DFT results

rev-vdW-DF2//r2SCAN+rVV10 run on hydroxylated bixbyite In2O3(111) (3.4 bridging OH/nm²) after adsorption of 3.4 HF/nm², reaction HF(g) → HF(surface, split or whole), surface unit cell of 1.78 nm² (remark: not checked against measurements; a rebuilt layer, which a real surface needn't reach) finished: integral reaction energy at this coverage, averaged from zero coverage = -1.27 eV, avg. reaction energy, initial coverage 2.3 nm⁻², final coverage as stated = -1.17 eV
HSE06//r2SCAN+rVV10 run on initially bare Ge(100), with buckled dimers (p(2×2)), after adsorbing 1.6 H per nm², reaction 1/2 H2(g) → H(surface), 1.28 nm² cell (remark: r2SCAN+rVV10 missed its lab check on metals) finished: integral reaction energy at this coverage, averaged from zero coverage = -0.60 eV
RPBE//r2SCAN+rVV10 run on restructured clean β-Si3N4(0001) after N-to-F exchange of 2.7 N nm⁻² at 3 F per N removed, reaction N(surface) + 3/2 F2(g) → 3 F(surface) + 1/2 N2(g), surface unit cell of 1.50 nm² (remark: not checked against measurements; a rebuilt layer, which a real surface needn't reach; its edge-sharing tetrahedra may be unusually reactive; this coverage is unstable against its neighbours, or a lower structure was missed) finished: integral reaction energy at this coverage, averaged from zero coverage = -13.71 eV
r2SCAN+rVV10 run on AlN(10-10), with one OH on each top Al and one H on each top N, after replacing 2.2 OH per nm² by F, reaction OH(surface) + 1/2 F2(g) → F(surface) + 1/2 O2(g) + 1/2 H2(g), surface unit cell of 0.93 nm² (remark: not checked against measurements; the starting surface has a lower form) finished: integral reaction energy at this coverage, averaged from zero coverage = -0.79 eV
rev-vdW-DF2//r2SCAN+rVV10 run on initially bare Al(111), after adsorbing 3.6 Cl per nm², reaction Cl(g) → Cl(surface), 0.83 nm² cell (remark: r2SCAN+rVV10 missed its lab check; a rebuilt layer, which a real surface needn't reach) finished: integral reaction energy at this coverage, averaged from zero coverage = -3.51 eV
rev-vdW-DF2//r2SCAN+rVV10 run on Ag(111) + 6.9 Cl/nm² (adsorbed on the bare surface), reaction Cl(g) → Cl(surface), surface unit cell of 0.86 nm² (remark: r2SCAN+rVV10 missed its lab check) finished: integral reaction energy at this coverage, averaged from zero coverage = -2.91 eV
RPBE//r2SCAN+rVV10 run on aminated monoclinic HfO2(001) slab (bridging NH2: 3.8 nm⁻², bridging OH: 3.8 nm⁻²) with 5.7 HCl nm⁻² adsorbed, reaction HCl(g) → HCl(surface, split or whole), surface unit cell of 1.05 nm² (remark: not checked against measurements; a rebuilt layer, which a real surface needn't reach; the starting surface has a lower form) finished: integral reaction energy at this coverage, averaged from zero coverage = -0.77 eV, avg. reaction energy, initial coverage 3.8 nm⁻², final coverage as stated = -0.20 eV
r2SCAN+rVV10 run on initially bare amorphous Al2O3, after adsorbing 14.4 HF per nm², reaction HF(g) → HF(surface, split or whole), 1.11 nm² cell (remark: not checked against measurements; a rebuilt layer, which a real surface needn't reach; one patch of a glass that a learned potential made; the slab may be too thin) finished: integral reaction energy at this coverage, averaged from zero coverage = -1.51 eV, avg. reaction energy, initial coverage 9.9 nm⁻², final coverage as stated = -1.25 eV
rev-vdW-DF2//r2SCAN+rVV10 run on clean (101) surface of anatase TiO2 with 2.6 O nm⁻² exchanged for Br at a ratio of 2 Br per O, reaction O(surface) + Br2(g) → 2 Br(surface) + 1/2 O2(g), surface unit cell of 1.16 nm² (remark: not checked against measurements) finished: integral reaction energy at this coverage, averaged from zero coverage = 0.59 eV
rev-vdW-DF2//r2SCAN+rVV10 run on hydroxylated rutile SnO2(110), with 4.7 terminal OH and 4.7 bridging OH per nm², after adsorbing 0.8 HF per nm², reaction HF(g) → HF(surface, split or whole), 1.29 nm² cell (remark: not checked against measurements; sensitive to the slab's thickness) finished: integral reaction energy at this coverage, averaged from zero coverage = -0.79 eV
HSE06//r2SCAN+rVV10 run on rearranged form of bare β-Ga2O3(010), after replacing 0.7 O per nm² by 2 Br each, reaction O(surface) + Br2(g) → 2 Br(surface) + 1/2 O2(g), 1.37 nm² cell (remark: not checked against measurements; a rebuilt layer, which a real surface needn't reach) finished: integral reaction energy at this coverage, averaged from zero coverage = -1.58 eV
r2SCAN+rVV10 run on S adsorbed on clean NiAl(110), coverage 4.3 nm⁻², reaction S(g) → S(surface), surface unit cell of 0.92 nm² (remark: this method missed its lab check) finished: integral reaction energy at this coverage, averaged from zero coverage = -5.04 eV
RPBE//r2SCAN+rVV10 run on Cu(111) + 27.3 O/nm² (adsorbed on the bare surface), reaction 1/2 O2(g) → O(surface), surface unit cell of 0.66 nm² (remark: r2SCAN+rVV10 missed its lab check; a rebuilt layer, which a real surface needn't reach) finished: integral reaction energy at this coverage, averaged from zero coverage = -0.87 eV, avg. reaction energy, initial coverage 18.2 nm⁻², final coverage as stated = -0.84 eV
HSE06//r2SCAN+rVV10 run on initially unpassivated, dimerized silicon (100) in the buckled p(2×2) structure, after adsorbing 13.5 bromine atoms per nm², reaction Br(g) → Br(surface), surface unit cell of 1.18 nm² (remark: r2SCAN+rVV10 missed its lab check on metals; a rebuilt layer, which a real surface needn't reach) finished: integral reaction energy at this coverage, averaged from zero coverage = -2.64 eV
r2SCAN+rVV10 run on Mo(110) + 14.3 Cl/nm² (adsorbed on the bare surface), reaction Cl(g) → Cl(surface), surface unit cell of 0.84 nm² (remark: this method missed its lab check; a rebuilt layer, which a real surface needn't reach) finished: integral reaction energy at this coverage, averaged from zero coverage = -3.62 eV
RPBE//r2SCAN+rVV10 run on Ni(110) + 5.9 H/nm² (adsorbed on the bare surface), reaction H(g) → H(surface), surface unit cell of 0.68 nm² (remark: r2SCAN+rVV10 missed its lab check; its electronic state is in doubt) finished: integral reaction energy at this coverage, averaged from zero coverage = -2.54 eV